Simulation summary

KLi2Bi (space group Pmmn); SevenNet-0 (machine-learned potential); bulk modulus B0: 18 GPa
Ag3Cu (space group I4/mmm); LDA (VWN); density of electronic states g(E) within roughly 0.2 eV on either side of the Fermi level: 0.283 states/eV per atom; mean Fermi velocity ⟨vF⟩: 12.48 10⁵ m/s
SnPt2SSe5 (space group P3m1); HSE06; calculated Eg (direct): 1.386 eV
BeZn3S4 (space group P-43m); N12; orientationally averaged electronic relative permittivity εr,∞: 5.339; n_avg (long-wavelength limit, mean over directions): 2.311; optical birefringence (extraordinary minus ordinary): 0.000